{"formula": "P substituting for Ni at the Σ5 (210)[001] symmetric tilt grain boundary in CsCl-type NiAl", "case": "substituting on the most open Ni site, one solute atom per 0.73 nm²", "xc": "r2SCAN meta-GGA", "remark": "not checked against measurements", "energy change on moving the solute from a substitutional site in bulk NiAl to the segregation site [eV]": -0.48}